| compound | symmetry | functional | result |
|---|---|---|---|
| tetragonal AlLiPt2 | I4/mmm | DFT-r2SCAN | imaginary part of the dielectric constant due to interband transitions at 0.5 eV 12; imaginary part of the dielectric constant due to interband transitions at 0.75 eV 18; imaginary part of the dielectric constant due to interband transitions at 1 eV 21; imaginary part of the dielectric constant due to interband transitions at 1.25 eV 23; imaginary part of the dielectric constant due to interband transitions at 1.5 eV 22; imaginary part of the dielectric constant due to interband transitions at 2 eV 16 |
| monoclinic Ag4Ga5Zn2 | C2/m | DFT-r2SCAN | imaginary part of the dielectric constant due to interband transitions at 0.5 eV 138; imaginary part of the dielectric constant due to interband transitions at 0.75 eV 98; imaginary part of the dielectric constant due to interband transitions at 1 eV 60; imaginary part of the dielectric constant due to interband transitions at 1.25 eV 37; imaginary part of the dielectric constant due to interband transitions at 1.5 eV 24; imaginary part of the dielectric constant due to interband transitions at 2 eV 17 |
| tetragonal BaPd2Sc | P4/mmm | DFT-r2SCAN | imaginary part of the dielectric constant due to interband transitions at 3 eV 7.2; imaginary part of the dielectric constant due to interband transitions at 5 eV 7.5 |
| Y6Mg23Zn | Fm-3m | DFT-r2SCAN | imaginary part of the dielectric constant due to interband transitions at 3 eV 8.1; imaginary part of the dielectric constant due to interband transitions at 5 eV 2.8 |
| tetragonal CuIr8 | I4/mmm | DFT-r2SCAN | imaginary part of the dielectric constant due to interband transitions at 3 eV 18; imaginary part of the dielectric constant due to interband transitions at 5 eV 7.1 |
| MoPt2 | Cmcm | DFT-r2SCAN | imaginary part of the dielectric constant due to interband transitions at 3 eV 29; imaginary part of the dielectric constant due to interband transitions at 5 eV 9.8 |
| MgTiPtGa | F-43m | DFT-r2SCAN | imaginary part of the dielectric constant due to interband transitions at 3 eV 15; imaginary part of the dielectric constant due to interband transitions at 5 eV 12 |
| orthorhombic Ir2MgPdY3Zn2 | Amm2 | DFT-r2SCAN | imaginary part of the dielectric constant due to interband transitions at 3 eV 15; imaginary part of the dielectric constant due to interband transitions at 5 eV 6.2 |
| cubic Ca3Co4Ga4 | I-43m | DFT-r2SCAN | imaginary part of the dielectric constant due to interband transitions at 3 eV 12; imaginary part of the dielectric constant due to interband transitions at 5 eV 6.1 |
| monoclinic In3Mg4Pt2 | C2/m | DFT-r2SCAN | imaginary part of the dielectric constant due to interband transitions at 3 eV 12; imaginary part of the dielectric constant due to interband transitions at 5 eV 4.8 |
| ZnGa6Sn2 | C2/m | DFT-r2SCAN | imaginary part of the dielectric constant due to interband transitions at 3 eV 13; imaginary part of the dielectric constant due to interband transitions at 5 eV 2.9 |
| orthorhombic AsRh5Ti2 | Pbam | DFT-r2SCAN | imaginary part of the dielectric constant due to interband transitions at 3 eV 35; imaginary part of the dielectric constant due to interband transitions at 5 eV 10 |